{"compound": "GaIn2N3", "space_group": "Imm2", "method": "r²SCAN", "average electron effective mass [m0]": 0.05}
{"compound": "AlGeTe₃", "system": "2D form", "method": "HSE", "E_vac − EF [eV]": 5.36}
{"compound": "FeLa₂LiO₆", "space_group": "R3̄", "system": "Ti replacing Fe, 1 out of 4", "method": "EV93", "remark": "not the ground state; doubtful", "net μ_spin per cell [Bohr magnetons]": 9.934}
{"compound": "CuRh₄Sr₂Sb₃", "space_group": "C222", "system": "Pt replacing Rh (site 1 of 3), 1 out of 12", "method": "HSE", "density of states within about 0.4 eV of the Fermi energy [states/eV per atom]": 0.459}
{"compound": "VPO₅", "space_group": "P4/nmm", "system": "2D form, number of layers: 2", "method": "DFT-LDA", "average electron effective mass [m0]": 1.71}
{"compound": "MoWS₃Se", "space_group": "Cm", "method": "r2SCAN+D3(BJ)", "a-axis lattice constant [Å]": 12.69, "b lattice parameter [Å]": 3.202, "lattice constant c [Å]": 5.545}
{"compound": "NiCo₃", "space_group": "P6₃/mmc", "system": "neutral H at an interstitial site, cell size N_atoms = 24", "method": "GGA-PBEsol", "density of states within about 0.4 eV of the Fermi energy [states/eV per atom]": 0.804, "degree of spin polarisation around EF [%]": -53.97, "net μ_spin per cell [Bohr magnetons]": 33.15, "largest on-site spin moment [Bohr magnetons]": 1.705}
{"compound": "Y4Ag3Zn", "space_group": "P4/mmm", "method": "r²SCAN", "density of states within about 0.4 eV of the Fermi energy [states/eV per atom]": 0.720}
{"compound": "Nb₂HfC₂", "space_group": "C2/m", "method": "vdW-DF3-opt2", "density of states within about 0.4 eV of the Fermi energy [states/eV per atom]": 0.342}
{"compound": "ZrBi₂CaO₆", "space_group": "R3", "system": "neutral Bi monovacancy (site 1 of 2), 30-atom cell, μi = μi(pure element)", "method": "DFT-LDA", "remark": "doubtful: it includes the strain energy of another functional's geometry", "E_form [eV]": 5.40}
{"compound": "(001)-oriented AuNiY surface", "space_group": "P2₁/c", "system": "film thickness 6.8 Å", "method": "r2SCAN+rVV10", "surface energy [J/m2]": 1.73}
{"compound": "double perovskite La₂MgGeO₆", "system": "Re replacing Ge, 1 out of 4", "method": "r²SCAN", "remark": "doubtful: two programs disagree under PBEsol", "energy of substitution [eV]": 1.50}
{"compound": "AlFe₅Ti₄", "space_group": "P4/mmm", "method": "EAM (force field)", "minimum optical phonon frequency ω_min at the Γ point (imaginary modes negative) [cm⁻¹]": 74.64}
{"compound": "(001)-oriented Sn₂Pb₅Se₇ surface", "space_group": "C2/m", "system": "film thickness 9.5 Å", "method": "HSE", "computed direct gap Eg,dir [eV]": 0.954}
{"compound": "CaPtPdGa2", "space_group": "P4/nmm", "system": "(100) surface, 4.1 Å film", "method": "HSE", "remark": "doubtful: it includes the strain energy of another functional's geometry", "surface energy [J/m2]": 1.02}
{"compound": "(101)-oriented Ru₃NbGe₂ surface", "space_group": "P4/mmm", "system": "film thickness 5.7 Å", "method": "r²SCAN", "computed E_gap [eV]": 0.00}